Computed values

Within r²SCAN, V in dilute solid solution in C2InTi3 (No. 194) is found to have a heat of solution of V of -0.74 eV, a heat of solution of V at saturation of -0.07 eV and a change of volume by one atom of V of -3.2 Å³. Within r²SCAN, V in dilute solid solution in NZr4 (No. 64) is found to have a heat of solution of V of 0.96 eV, a heat of solution of V at saturation of 0.96 eV and a change of volume by one atom of V of -7.2 Å³. V in dilute solid solution in N2Ti5 (No. 15) was studied in r²SCAN, where its heat of solution of V equals 0.38 eV, its heat of solution of V at saturation equals 0.40 eV and its change of volume by one atom of V equals -3.0 Å³.